With derived from the filling of voids (a learned potential's choice of filling), we obtain for PbVF6 (space group Fm-3m) (element: K) a K insertion capacity of 65 mAh/g.